Crystal  Symmetry  Case  Theory  Mean distance to the nearest neighbour [Å]  Distance between the film's outermost nuclei [Å]  Shortest distance between two atoms [Å]
TiNiP  Pnma, #62  (001)-oriented surface, t_film = 6.9 Å  r2SCAN  2.327  5.677  2.199